At the binary-encounter-Bethe (BEB) theory on Hartree-Fock orbitals with an ωB97M-V threshold level, gaseous SiCl3(NH2) (name: aminotrichlorosilane) (remark: this method missed its lab check) shows a peak value of the total electron ionisation cross-section Q_ion of 13.8 Å².